formula; space group; theory; remark; energy of mixing from HfH2S2 and ZrH2S2 in the C2/m structure [meV/atom]
H₄HfS₄Zr; C2/m; r2SCAN+D3(BJ); doubtful: the cell and its end members may not have kept one structure; 0.582